1. α-quartz SiO₂ (No. 154), Ga-Cu pair (Ga_Si–Cuᵢ), charge state 0: r²SCAN Bader partial charge q on one oxygen atom lying 3.4 Å from the defect center -1.63 e, Bader partial charge q on one silicon atom lying 3.5 Å from the defect center 3.25 e, Bader partial charge q on one oxygen atom lying 3.6 Å from the defect center -1.64 e, Bader partial charge q on one oxygen atom lying 3.7 Å from the defect center -1.63 e, Bader partial charge q on one silicon atom lying 3.8 Å from the defect center 3.25 e, Bader partial charge q on one silicon atom lying 4.0 Å from the defect center 3.26 e